First-principles data

1. clean (001) surface of C54-type TiSi2, reaction [C4H9O3P]* + Ru(tmm)(CO)3 → [C4H9O3P]Ru(tmm)(CO)2* + CO (Ru(tmm)(CO)3 = tricarbonyl(trimethylenemethane)ruthenium) at a full inhibitor layer of butylphosphonic acid (bound by BuPO3H2 → PC4H10O3* + H*; 3.8 per nm²), 1.57 nm² cell: r2SCAN+rVV10 (remark: the slab has a lower form) d(Ru–O) of the reacting pair at the TS 3.14 Å, d(Ru–C) of the reacting pair at the TS 3.15 Å
2. a-Si3N4 surface bearing 4.3 NH2 groups and 4.3 NH groups per nm², reaction [C5HF6O2]* + Ru(tmm)(CO)3 → [C5HF6O2]Ru(tmm)(CO)2* + CO (Ru(tmm)(CO)3 = tricarbonyl(trimethylenemethane)ruthenium) at a full inhibitor layer of hexafluoroacetylacetone (enol) (bound by Hhfac + NH2* → C5HO2F6* + NH3; 1.7 per nm²), less one molecule per cell,, 1.16 nm² cell: r2SCAN+rVV10 (remark: one patch of a glass that a learned potential made; the slab has a lower form) d(Ru–O) of the reacting pair at the TS 2.70 Å, d(Ru–C) of the reacting pair at the TS 2.96 Å
3. bare Ru(0001), reaction RuO4 → RuO3* + O* at a full inhibitor layer of methanethiol (bound by MeSH → CH3S* + ½ H2; 6.3 per nm²), 1.57 nm² cell: r2SCAN+rVV10 (remark: an unconfirmed saddle; other bonds change too; the inhibitors move aside, over an unknown barrier) shorter active Ru-O distance in the transition state 1.95 Å, longer active Ru-O distance in the transition state 2.34 Å
4. m-ZrO2(-111) hydroxylated with 4.5 bridging OH nm⁻², reaction [C4H9O]* + Ru(tmm)(CO)3 → [C4H9O]Ru(tmm)(CO)2* + CO (Ru(tmm)(CO)3 = tricarbonyl(trimethylenemethane)ruthenium) at a full inhibitor layer of butanal (bound by butanal + H* → C4H9O*; 3.0 per nm²), 1.33 nm² cell: r2SCAN+rVV10 (remark: an unconfirmed saddle) d(Ru–O) of the reacting pair at the TS 2.71 Å, d(Ru–C) of the reacting pair at the TS 3.33 Å
5. non-crystalline HfO2 with 6.7 surface OH groups per square nanometer, reaction Ru(tmm)(CO)3 → Ru(tmm)(CO)2* + CO (Ru(tmm)(CO)3 = tricarbonyl(trimethylenemethane)ruthenium) at a full inhibitor layer of 3-hexyne (bound by hexyne + H* → C6H11*; 2.5 per nm²), less one molecule per cell,, 1.19 nm² cell: r2SCAN+rVV10 (remark: one patch of a glass that a learned potential made) d(Ru–O) of the reacting pair at the TS 2.89 Å, d(Ru–C) of the reacting pair at the TS 3.15 Å
6. model SiOCH: methylated a-SiO2, 2.8 Si-CH3 nm⁻², 1.4 OH nm⁻², reaction Ru(chd)(CO)3 → Ru(chd)(CO)2* + CO (Ru(chd)(CO)3 = tricarbonyl(1,3-cyclohexadiene)ruthenium) at a full inhibitor layer of (dimethylamino)trimethylsilane (bound by SiMe3(NMe2) + H* → SiC3H9* + C2H7N; 0.7 per nm²), 1.45 nm² cell: r2SCAN+rVV10 (remark: one patch of a glass that a learned potential made; the slab may have a lower form) d(Ru–O) of the reacting pair at the TS 2.81 Å, d(Ru–C) of the reacting pair at the TS 2.99 Å
7. model Ru native oxide: disordered RuO2 overlayer on Ru(0001), 3.8 OH per nm², reaction [C2H3O2]* + Ru(tmm)(CO)3 → [C2H3O2]Ru(tmm)(CO)2* + CO (Ru(tmm)(CO)3 = tricarbonyl(trimethylenemethane)ruthenium) at a full inhibitor layer of acetic acid (bound by AcOH + OH* → C2H3O2* + H2O; 3.8 per nm²), 1.57 nm² cell: r2SCAN+rVV10 (remark: an unconfirmed saddle; one patch of a glass that a learned potential made) d(Ru–O) of the reacting pair at the TS 2.65 Å, d(Ru–C) of the reacting pair at the TS 2.72 Å
8. amorphous Ta2O5 with 4.7 OH per nm², reaction Ru(tmm)(CO)3 → Ru(tmm)(CO)2* + CO (Ru(tmm)(CO)3 = tricarbonyl(trimethylenemethane)ruthenium) at a full inhibitor layer of trimethoxy(propyl)silane (bound by Si(nPr)(OMe)3 + H* → SiC5H13O2* + CH4O; 1.6 per nm²), less one molecule per cell,, 1.27 nm² cell: r2SCAN+rVV10 (remark: an unconfirmed saddle; one patch of a glass that a learned potential made; the slab has a lower form) d(Ru–O) of the reacting pair at the TS 2.74 Å, d(Ru–C) of the reacting pair at the TS 2.73 Å
9. clean Cu(111), reaction RuO4 → RuO3* + O* at a full inhibitor layer of CF3COOH (bound by CF3COOH → C2O2F3* + ½ H2; 6.1 per nm²), less one molecule per cell,, 1.48 nm² cell: r2SCAN+rVV10 (remark: the inhibitors move aside, over an unknown barrier) d(Ru–O) of the reacting pair at the TS 2.41 Å, d(Ru–Cu) of the reacting pair at the TS 2.56 Å, d(O–Cu) of the reacting pair at the TS 1.89 Å
10. bare (100) face of TiN, reaction RuO4 → RuO3* + O* at a full inhibitor layer of CF3COOH (bound by CF3COOH → C2O2F3* + ½ H2; 5.6 per nm²), 1.78 nm² cell: r2SCAN+rVV10 (remark: other bonds change too; the inhibitors move aside, over an unknown barrier) d(Ru–O) of the reacting pair at the TS 2.67 Å, d(O–Ti) of the reacting pair at the TS 1.65 Å
11. Cu2O(100) with 5.6 bridging OH per nm² (a model of copper's native oxide), reaction [C2H5O]* + Ru(tmm)(CO)3 → [C2H5O]Ru(tmm)(CO)2* + CO (Ru(tmm)(CO)3 = tricarbonyl(trimethylenemethane)ruthenium) at a full inhibitor layer of ethanol (bound by EtOH + OH* → C2H5O* + H2O; 5.6 per nm²), less one molecule per cell,, 1.43 nm² cell: r2SCAN+rVV10 (remark: a surface atom is drawn up, over an unknown barrier; an unconfirmed saddle) d(Ru–O) of the reacting pair at the TS 2.38 Å, d(Ru–C) of the reacting pair at the TS 2.52 Å